Zn₂SnO₄ (P₄₁₂₂) doped with F on 1.56% of the O sites (7.7×10²⁰ cm⁻³), periodic dopant array (neutral), site among 3 Zn and 1 Sn, lattice not relaxed for doping (undoped r2SCAN), site symmetry 1, without SOC | DFT (r2SCAN) (remark: not checked against measurements; another form is close in energy, and other methods may prefer it) | rms electron–impurity matrix element times supercell volume at momentum transfer 0.63 Å⁻¹, 1.11 eV from the band edge: 52 eV Å³
2H-WS2 (P63/mmc) with Cl on 2.08% of the S sites (7.7×10²⁰ cm⁻³), bulk layered crystal, periodic array of neutral dopants, at the undoped r2SCAN+rVV10 lattice, site symmetry 3m, no spin-orbit coupling | r2SCAN on r2SCAN+rVV10 geometries (remark: not checked against measurements; another form is close in energy, and other methods may prefer it) | rms electron–impurity matrix element times supercell volume at momentum transfer 0.66 Å⁻¹, 0.00 eV from the band edge: 45 eV Å³
α-Ga2O3 (R-3c) with H on 1.04% of the O sites (6.5×10²⁰ cm⁻³), periodic array of neutral dopants, at the undoped r2SCAN lattice, no spin-orbit coupling | DFT (r2SCAN) (remark: not checked against measurements) | rms electron–impurity matrix element times supercell volume at momentum transfer 0.59 Å⁻¹, 1.04 eV from the band edge: 200 eV Å³
cubic SrTiO₃ (Pm-3m) doped with Y on 6.25% of the Sr sites (1.0×10²¹ cm⁻³), periodic neutral impurities, r2SCAN lattice of the undoped host, spin-orbit coupling neglected | HSE06 on r2SCAN geometries (remark: not checked against measurements; forms that distort the whole host were lower) | rms electron–impurity matrix element times supercell volume at momentum transfer 0.80 Å⁻¹, 0.09 eV from the band edge: 7 eV Å³